DFT results

HSE06 predicts that gallium vacancy in the vicinity of the interface between a pseudomorphic In<sub>0.5</sub>Ga<sub>0.5</sub>As layer and InP(001) (2.3 Å into the In0.5Ga0.5As from interface 1, at a site bonded to 4 As) (remark: one site in one model; a metastable level; the defect moves or rebonds away from this site; this method missed its lab check) has a vertical trap level above E<sub>V</sub> of In<sub>0.5</sub>Ga<sub>0.5</sub>As, charge state +3 → +2 of 0.71 eV, an energy gained by relaxing the defect in charge state +2 from the geometry of charge state +3 of 0.54 eV and a mass-weighted structural difference between the equilibrium geometries in charge states +3 and +2 of 12.0 amu^½ Å.